compound & symmetry & method & remark & net moment [μB per atom] \\
\hline
cubic CdO2 & Pa-3 & PBEsol & - & 0.00 \\
Mn3Fe4Co8Ga & P4/mmm & r2SCAN & - & 2.04 \\
Y5SiTe5 & C2/m & r2SCAN+rVV10 & - & 0.00 \\
Pr2Pt2O7 & Fd-3m & r2SCAN+rVV10 & 4f moments left out & 0.00 \\
Cu4Ti11S24 & R-3 & HSE06 & - & 0.00 \\
PdSnS & P213 & r2SCAN+rVV10 & - & 0.00 \\
Li2Ca5Si4S8 & P-3m1 & r2SCAN+rVV10 & - & 0.00 \\
K2AuAl3Te6 & C2/c & r2SCAN & - & 0.00 \\
Li7PbBi7ZnCl32 & P-4 & r2SCAN+rVV10 & - & 0.00 \\
Li16Cu5Ge5Te3 & R3m & r2SCAN & - & 0.00 \\
Mg16Ni21O40 & C2/m & r2SCAN+U & - & 0.10 \\
LuHfHO3 & R3m & r2SCAN & - & 0.00 \\
Ni3Ga3Al & R3m & r2SCAN & - & 0.00 \\
Co2Ni5Si14 & C2/m & r2SCAN & - & 0.00 \\
Ca4Sc3N5 & P-3m1 & r2SCAN & - & 0.00 \\
VCr2Si6 & I4/mmm & r2SCAN & - & 0.00 \\